We ran DFT-r2SCAN on the (01-11) surface of Cu2Cd2In (space group P-3m1) and found that its workfunction is 4.01 eV.

We ran DFT-r2SCAN on Sr3MnTi2O9 (space group P-3m1) and found that its bulk modulus is 190 GPa.